| Compound | Space group | Case | Theory | Remark | Result |
|---|---|---|---|---|---|
| hydroxylated α-Al2O3(0001), with 15.3 bridging OH per nm² | - | band of the Mo-O stretch of O bonded to two Al and Mo (mixed with the Al-O stretch of OH bonded to two Al; Al-O stretch of O bonded to two Al and Mo; one mode per cell) at the reacting site after the step O-H* + MoOCl4 → O-MoOCl3* + HCl, 1.4 nm² cell | rev-vdW-DF2 | such values missed their lab check in r2SCAN+rVV10; the product may have lower forms; less sure, as it couples to atoms that were held | wave number (harmonic) 725 cm-1 |
| OH-terminated α-cristobalite SiO2(101) with 4.9 single Si-OH groups per nm² | - | loss peak (mostly the O-H stretch of weakly hydrogen-bonded OH bonded to Si; the lower in wavenumber of 2 such) in the infrared difference spectrum (after less before, reacting groups only, field normal to the surface, 20 cm-1 line width) of the step O-HfI3* + NH3 → O-HfI2(NH2)* + HI (earlier: HfI4 binds at O-H and loses I as HI), in-plane cell area of 1.6 nm² | r2SCAN+rVV10 | such values missed their lab check in r2SCAN+rVV10; the product may have lower forms | wave number (harmonic) 3617 cm-1 |
| (2×1)-reconstructed Si(001) with all other surface sites left bare | - | band of the bend of SiH bonded to two Si and Sn (the higher in wavenumber of 2 such; one mode per cell) at the reacting site before the step H* + H* → H2(g) (at the two atoms of one dimer (Si-H and Sn-H)), in-plane cell area of 2.4 nm² | PBEsol | - | wave number (harmonic) 587 cm-1 |
| amorphous HfO2 with 6.7 OH per nm² | - | band of the Si-O stretch of O bonded to Hf and Si (one mode per cell) at the reacting site after the step O-H* + SiMe3(NMe2) → O-SiMe3* + HNMe2, 1.2 nm² cell | r2SCAN+rVV10 | such values missed their lab check in r2SCAN+rVV10; one small patch, and a learned potential made the glass; the product may have lower forms | wave number (harmonic) 962 cm-1; harmonic freq. (deuterated, H → D) 950 cm-1 |
| 4H-silicon carbide | P63mc | phosphorus-phosphorus pair (P_Si–P_C), 4H polytype, charge 0, Cs symmetry, local vibrational mode: the 2nd highest of 3, mostly of atoms other than the defect's P, in a phonon gap | RPBE at r2SCAN's lattice | its lab check passed, but had no case like this | wave number within the harmonic approximation 711 cm-1 |
| bare (110)-oriented Mo | - | band of the O-H stretch of OH bonded to three Mo (one mode per cell) at the reacting site after the step H2O → OH* + H* (H2O dissociates at a bond to H), in-plane cell area of 1.1 nm² | PBEsol | such values missed their lab check in r2SCAN+rVV10; the product may have lower forms | wave number (harmonic) 3632 cm-1 |
| bare Ru(0001) | - | band of the bend of CH bonded to two C and Ru (the 6th highest in wavenumber of 7 such; 3 modes per cell) at the reacting site after the step C5H5* → C5H4* + H* (earlier: Cp is adsorbed alone), 1.0 nm² cell | PBEsol | such values missed their lab check in r2SCAN+rVV10; the product may have lower forms | intensity-weighted mean harmonic frequency 737 cm-1 |
| 2H-molybdenum disulphide | P63/mmc | oxygen-fluorine pair (O_S–F_S), 2H polytype, at the measured lattice, charge 0, Cs symmetry, local vibrational mode: the 2nd highest of 4 | r²SCAN | - | wave number within the harmonic approximation 512 cm-1; ω_harm (¹⁶O→¹⁸O at defect O) 487 cm-1 |
| bare hexagonal La2O3(0001) | - | band of the C-H stretch of CH3 bonded to N (the 3rd highest in wavenumber of 3 such; one mode per cell) at the reacting site after the step SiMe3(NMe2) → SiMe3* + NMe2*, in-plane cell area of 1.2 nm² | rev-vdW-DF2 | such values missed their lab check in r2SCAN+rVV10; the product may have lower forms | wave number (harmonic) 2626 cm-1 |
| β-Si3N4(10-10) covered with NH2 (4.5 nm⁻²) and NH (4.5 nm⁻²) | - | band of the symmetric N-H stretch of hydrogen-bonded NH2 bonded to Si (2 modes per cell) at the reacting site before the step N-H* + SiMe3(NMe2) → N-SiMe3* + HNMe2, in-plane cell area of 1.3 nm² | r2SCAN+rVV10 | such values missed their lab check in r2SCAN+rVV10 | intensity-weighted mean harmonic frequency 3424 cm-1; harmonic freq. (deuterated, H → D) 2480 cm-1 |
| wurtzite AlN | P63mc | B on Al's site next to Sc on Al's site, charge 0, C1 symmetry, local vibrational mode: the highest of 2, mainly a stretch of N-B, in a phonon gap | RPBE at r2SCAN's lattice | its lab check passed, but had no case like this | wave number within the harmonic approximation 621 cm-1 |
| amorphous InGaZnO4 with 6.9 OH/nm² | - | band of the O-H stretch of weakly hydrogen-bonded OH bonded to two Zn (one mode per cell) at the reacting site before the step O-H* + O-SiH3* → (O)2SiH2* + H2 (earlier: SiH3(NiPr2) binds at O-H and loses NiPr2 as HNiPr2), in-plane cell area of 1.2 nm² | PBEsol | such values missed their lab check in r2SCAN+rVV10; one small patch, and a learned potential made the glass | wave number (harmonic) 3484 cm-1 |